The reaction SiCl2(g) + Cl* → SiCl3* (insertion in a surface bond) at a surface Si atom on Cl-covered Si(001)-2×1, strained by +3.0% in its plane (2.51 nm² cell) was studied in RPBE//r2SCAN+rVV10 (remark: not checked against measurements), where its surface reaction barrier from the adsorbed reactant, E_act equals 0.74 eV, its transition state energy with respect to the isolated reactants equals 0.89 eV, its backward reaction barrier equals 1.39 eV and its overall activation energy, largest rise from any state to a later one equals 0.89 eV.
Within rev-vdW-DF2//r2SCAN+rVV10, the reaction O-Hf(NEtMe)3* + H2O → O-Hf(NEtMe)2(OH)* + HNEtMe (co-reactant's ligand exchange; following O-H* + Hf(NEtMe)4 → O-Hf(NEtMe)3* + HNEtMe; the grafted Hf is bonded to two O of the surface) on hydroxylated (1̄11) surface of monoclinic HfO₂, bearing 2.3 terminal and 2.3 bridging OH groups per square nanometre (1.31 nm² supercell) (remark: r2SCAN+rVV10 missed its lab check on barriers; a higher saddle may lie on the way; the barrier may be largely the molecule's release from another site) is found to have a surface reaction barrier from the adsorbed reactant, E_act of 1.17 eV, a transition state energy with respect to the isolated reactants of 0.01 eV and a reverse barrier height with respect to the products in their adsorbed state of 0.69 eV.
The etch step SOCl2(g) → Cl (on 1 Ti) + SOCl (on 1 O and 1 Ti) (SOCl2 breaking its S-Cl bond) on clean TiO₂ anatase (101) (cell area 1.16 nm²) was studied in RPBE//r2SCAN+rVV10 (remark: not checked against measurements), where its E(TS) − E(adsorbed reactants) equals 0.87 eV, its barrier height relative to the separated reactants equals 0.95 eV, its ΔE‡_rev equals 1.01 eV and its overall activation energy (maximum energy increase from any state to any subsequent state) equals 0.95 eV.
Within RPBE//r2SCAN+rVV10, the ligand transfer F* + AlCl(CH3)2 → Cl* + AlF(CH3)2, which hands Cl to a top Zn atom (originally bonded to 5 F) on ZnF2(110) (1.65 nm² cell) (remark: r2SCAN+rVV10 missed its lab check on barriers; a higher saddle may lie on the way; a lower path may exist) is found to have a forward activation barrier starting from the adsorbed reactant of 0.40 eV, a TS energy relative to separated reactants of 0.11 eV and an energy barrier of the back reaction from the adsorbed products of 0.04 eV.
Within HSE06-D3(BJ)//r2SCAN+rVV10, the reaction SiH3CH3(g) → SiH2CH3* + H* (dissociative adsorption) at the two atoms of one dimer (bare Si and bare Si) on clean 2×1 surface of pseudomorphic Si₀.₇₅Ge₀.₂₅(001) with the Si in-plane lattice parameter (in-plane strain −1.0%) (2.36 nm² supercell) (remark: r2SCAN+rVV10 missed its lab check on barriers; one random arrangement of the alloy) is found to have a surface reaction barrier from the adsorbed reactant, E_act of 0.46 eV, a transition state energy with respect to the isolated reactants of -0.33 eV, a backward reaction barrier of 2.03 eV and an overall activation energy, largest rise from any state to a later one of 0.46 eV.
Within r2SCAN on r2SCAN+rVV10 geometries, the reaction Si-N + HF → Si-F + H-N of one molecule with one Si-N bond in vitreous Si₃N₄ (one bond chosen for a low-lying TS, d(Si–N) = 1.78 Å, ∠Si–N–Si = 116° and 125° from this bond, 4 N on the attacked Si, 3 Si on the leaving N) (remark: barely checked against measurements; a learned potential made the glass; probably about 0.2 eV too low, to judge by coupled cluster on molecules; next to no barrier is left with zero-point energy; the attacked bond doesn't fully break) is found to have an E_act with respect to the molecule's most favorable state next to the bond of 0.08 eV.
Within rev-vdW-DF2//r2SCAN+rVV10, the reaction [C2H5O]* + Ru(PhEt)(Et-chd) → [C2H5O]Ru(PhEt)* + Et-chd (Ru(PhEt)(Et-chd) = (1-ethyl-1,4-cyclohexadiene)(ethylbenzene)ruthenium) at a full inhibitor layer of ethanol (bound by EtOH → C2H5O* + ½ H2; 6.7 per nm²) on TiN (100), bare (surface cell area 1.78 nm²) (remark: not checked against measurements; from a constrained structure, not a true saddle; its electronic state is in doubt) is found to have an ETS − EIS, with the adsorbed state as initial state (IS) of 6.14 eV.
Within rev-vdW-DF2//r2SCAN+rVV10, the ligand transfer F* + BCl3 → Cl* + BFCl2, which hands Cl to a top Zr atom (originally bonded to 5 F and 3 O; already with 2 Cl in place of as many F) on fluorinated m-ZrO₂(1̄11) with 18.0 F/nm² (1.33 nm² supercell) (remark: r2SCAN+rVV10 missed its lab check on barriers; a surface atom is also pulled from its site; the starting surface has a lower form; the surface is metastable, as it has a lower form) is found to have a forward activation barrier starting from the adsorbed reactant of 0.80 eV, a TS energy relative to separated reactants of 0.41 eV, an energy barrier of the back reaction from the adsorbed products of 0.74 eV and a maximum energy climb along the path through desorption, from any state to a later one of 0.80 eV.
The reaction C2H3O2* + H2O → AcOH + OH* at a full inhibitor layer of acetic acid (bound by AcOH + OH* → C2H3O2* + H2O; 5.4 per nm²) on a-Al₂O₃ with a surface OH coverage of 7.2 per nm² (surface cell area 1.11 nm²) was studied in HSE06-D3(BJ)//r2SCAN+rVV10 (remark: r2SCAN+rVV10 missed its lab check on layers' densities and losses; a higher saddle may lie on the way; one patch of a glass that a learned potential made; the slab has a lower form; the top comes before the co-reactant splits), where its ETS − EIS, with the adsorbed state as initial state (IS) equals 1.36 eV and its TS energy relative to separated reactants equals 0.47 eV.
Within r2SCAN+rVV10, the reaction MoCp2H2 → MoH2(C5H5)* + C5H5* (MoCp2H2 = bis(cyclopentadienyl)dihydridomolybdenum) on bare C54-TiSi2(001) (1.57 nm² cell) (remark: this method missed its lab check on barriers; a higher saddle may lie on the way; other bonds change too; the adsorbed molecule has a nearly broken bond; the slab has a lower form) is found to have an ETS − EIS, with the adsorbed state as initial state (IS) of 1.20 eV.
The etch step (*O)3Si(OH) + H2O(g) + H2O(g) → (*O)2Si(OH)2 + *OH + H2O(g) (H2O breaking the Si-O back bond, with a second H2O as the proton's relay) on silanol-terminated alpha-cristobalite SiO₂ (101) surface, 4.9 OH nm⁻², all single silanols (1.63 nm² supercell) was studied in HSE06-D3(BJ)//r2SCAN+rVV10 (remark: r2SCAN+rVV10 missed its lab check on barriers; a higher saddle may lie on the way), where its forward activation barrier starting from the adsorbed reactant equals 1.82 eV, its TS energy relative to separated reactants equals 0.35 eV and its energy barrier of the back reaction from the adsorbed products equals 0.31 eV.
The reaction C3H9OSi* + H2O → C3H10OSi + OH* at a full inhibitor layer of (dimethylamino)trimethylsilane (bound by SiMe3(NMe2) + H* → SiC3H9* + C2H7N; 3.9 per nm²) on amorphous Ta2O5 with 4.7 OH per nm² (1.27 nm² cell) was studied in r2SCAN+rVV10 (remark: this method missed its lab check on layers' densities and losses; one patch of a glass that a learned potential made; the slab has a lower form), where its ETS − EIS, with the adsorbed state as initial state (IS) equals 0.95 eV, its TS energy relative to separated reactants equals 0.16 eV, its ΔE_rxn (separated reactants → adsorbed products) equals -0.40 eV, its reaction energy between isolated reactants and isolated products equals 0.66 eV and its by-product desorption energy equals 1.05 eV.
Within optB88-vdW//r2SCAN+rVV10, the reaction O-H* + HfCp2Me2 → O-Hf(C5H5)Me2* + CpH (HfCp2Me2 = bis(cyclopentadienyl)dimethylhafnium) on native oxide of molybdenum, modeled as amorphous MoO₃ with 4.1 OH per nm² (surface cell area 1.46 nm²) (remark: r2SCAN+rVV10 missed its lab check on barriers; from a constrained structure, not a true saddle; one patch of a glass that a learned potential made) is found to have an ETS − EIS, with the adsorbed state as initial state (IS) of 0.79 eV and a TS energy relative to separated reactants of -0.23 eV.
Within HSE06-D3(BJ)//r2SCAN+rVV10, the reaction Br* + H* → HBr(g) (recombinative desorption) at an atom of a step's edge and a top atom bonded to it (Si-Br and C-H) on 4H-SiC(0001̄) with bilayer-height steps and H termination away from the reaction site (2.62 nm² supercell) (remark: r2SCAN+rVV10 missed its lab check on barriers; the saddle may be that of another motion) is found to have an energy barrier of 3.71 eV, a reverse barrier height with respect to the products in their adsorbed state of 0.10 eV and an overall barrier height, largest energy difference between any state and a later, higher one, counting desorption of 4.07 eV.
Within ωB97M-V//r2SCAN+rVV10, the reaction O-H* + Si2Cl6 → O-Si(SiCl3)Cl2* + HCl (first ligand exchange; SiCl3 = trichlorosilyl) on β-phase Ga₂O₃(010) surface after hydroxylation, with areal densities of 5.8 nm⁻² for terminal OH and 5.8 nm⁻² for bridging OH (1.37 nm² supercell) (remark: r2SCAN+rVV10 missed its lab check on barriers; a lower path may exist) is found to have a surface reaction barrier from the adsorbed reactant, E_act of 0.09 eV, a transition state energy with respect to the isolated reactants of -0.94 eV, a reverse barrier height with respect to the products in their adsorbed state of 0.30 eV and an overall barrier height, largest energy difference between any state and a later, higher one, counting desorption of 0.26 eV.
The reaction SiH4 → SiH3* + H* (opening one of the surface's Si-Ge bonds) on Cl-terminated Si₀.₅Ge₀.₅(100)-(2×1) (one Cl per dimer atom) (surface cell area 1.22 nm²) was studied in ωB97M-V//r2SCAN+rVV10 (remark: r2SCAN+rVV10 missed its lab check on barriers; one random arrangement of the alloy), where its ETS − EIS, with the adsorbed state as initial state (IS) equals 1.94 eV and its TS energy relative to separated reactants equals 1.79 eV.
Within HSE06-D3(BJ)//r2SCAN+rVV10, the reaction N-H* + MoO2Cl2 → N-MoO2Cl* + HCl (first ligand exchange) on GaN(101̄0) with Ga-NH₂ and N-H surface groups, one on each top Ga and N atom (0.99 nm² supercell) (remark: r2SCAN+rVV10 missed its lab check on barriers; a higher saddle may lie on the way) is found to have a surface reaction barrier from the adsorbed reactant, E_act of 0.67 eV, a transition state energy with respect to the isolated reactants of -1.24 eV, a reverse barrier height with respect to the products in their adsorbed state of 0.75 eV and an overall barrier height, largest energy difference between any state and a later, higher one, counting desorption of 1.59 eV.
The etch step HBr(g) → Br (on 3 Cu) + H (on 3 Cu) (HBr breaking its H-Br bond) on clean Cu(111) slab (0.88 nm² supercell) was studied in rev-vdW-DF2//r2SCAN+rVV10 (remark: not checked against measurements; the saddle covers only part of the step), where its forward barrier measured from an intermediate equals 0.13 eV, its TS energy relative to separated reactants equals -1.42 eV, its backward reaction barrier equals 0.13 eV and its overall energy barrier (largest energy rise from any state to any later state) equals 0.13 eV.
Within rev-vdW-DF2//r2SCAN+rVV10, the reaction BuCHCH2 → C6H11* + H* (by C-H scission; BuCHCH2 = 1-hexene) on Ru(0001) (clean surface) (surface cell area 1.01 nm²) (remark: r2SCAN+rVV10 missed its lab check on barriers) is found to have an ETS − EIS, with the adsorbed state as initial state (IS) of 0.26 eV and a TS energy relative to separated reactants of -1.50 eV.
The reaction HfCl4 → HfCl3* + Cl* (dissociative adsorption) on bare wurtzite ZnO(10-10) (1.34 nm² cell) was studied in rev-vdW-DF2//r2SCAN+rVV10 (remark: r2SCAN+rVV10 missed its lab check on barriers), where its surface reaction barrier from the adsorbed reactant, E_act equals 0.36 eV, its transition state energy with respect to the isolated reactants equals -3.09 eV and its backward reaction barrier equals 0.18 eV.
The reaction Ru(dmbd)(CO)3 → Ru(dmbd)(CO)2* + CO* (dissociative adsorption; dmbd = 2,3-dimethylbutadiene) on clean (111) surface of Al (1.10 nm² supercell) was studied in RPBE//r2SCAN+rVV10 (remark: r2SCAN+rVV10 missed its lab check on barriers; a higher saddle may lie on the way), where its surface reaction barrier from the adsorbed reactant, E_act equals 0.69 eV, its transition state energy with respect to the isolated reactants equals 1.51 eV, its backward reaction barrier equals 0.41 eV and its overall activation energy, largest rise from any state to a later one equals 1.51 eV.
The etch step (*Ge)3GeH + HF(g) → (*Ge)2GeHF + *GeH (HF breaking the Ge-Ge back bond) on H/Ge(111) at a coverage of one H on every top-layer Ge atom (cell area 1.25 nm²) was studied in rev-vdW-DF2//r2SCAN+rVV10 (remark: r2SCAN+rVV10 missed its lab check on barriers), where its E(TS) − E(adsorbed reactants) equals 1.85 eV, its barrier height relative to the separated reactants equals 1.70 eV and its ΔE‡_rev equals 1.08 eV.
The reaction Mo(NMe2)4 → C8H23MoN4* + H* (by C-H scission; Mo(NMe2)4 = tetrakis(dimethylamido)molybdenum) at a full inhibitor layer of butanethiol (bound by BuSH → C4H9* + S* + ½ H2; 2.7 per nm²), less one molecule per cell, on W(110) (clean surface) (surface cell area 1.48 nm²) was studied in rev-vdW-DF2//r2SCAN+rVV10 (remark: not checked against measurements; an unconfirmed saddle; its electronic state is in doubt), where its ETS − EIS, with the adsorbed state as initial state (IS) equals 0.65 eV.
The reaction Hf-N + H2O → Hf-OH + H-N of one molecule with one Hf-N bond in amorphous Hf2Si2O5N2 (at one 2.08 Å bond picked as typical, with the attacked Hf bonded to 5 O and 2 N, and the leaving N to 1 Si and 2 Hf at angles of 106° and 122° to the bond) was studied in PBE0-D3(BJ) on r2SCAN+rVV10 geometries (remark: barely checked against measurements; a learned potential made the glass; other bonds change too; probably about 0.2 eV too low, to judge by coupled cluster on molecules; the search is unsure in glasses with a metal; includes the molecule's move from another atom, where it may react more easily; the attacked bond doesn't fully break), where its E_act with respect to the molecule's most favorable state next to the bond equals 1.71 eV.